compound  symmetry  system  method  volume [A^3/atom]
AlCFe2Y  Cmcm, #63  spin polarisation off  r²SCAN  14